First-principles data

With PBE, we obtain for a (010)-oriented ordered In0.8Ga0.2Sb surface in Cm (film thickness 9.3 Å) a valence band maximum below the vacuum level of 4.57 eV.
Calculations on Al5As4Sb in R3m with PBEsol yield an E_f of -0.34 eV atom⁻¹.